Calculated properties

Compound, Case, Functional, Remark, Out-of-plane polar cation-anion offset in cation plane 1 [Å], Out-of-plane polar cation-anion offset in cation plane 2 [Å], Out-of-plane polar cation-anion offset in cation plane 3 [Å], Out-of-plane polar cation-anion offset in cation plane 4 [Å], Out-of-plane polar cation-anion offset in cation plane 5 [Å], Out-of-plane polar cation-anion offset in cation plane 6 [Å]
a shorted capacitor of wurtzite AlN (0001) between W(110) electrodes, "8 cation planes thick, bcc W strained to fit the film, abrupt single-domain model, planes counted from the interface that the polarization points away from", r2SCAN+rVV10, not checked against measurements, 0.60, 0.60, 0.60, 0.60, 0.60, 0.60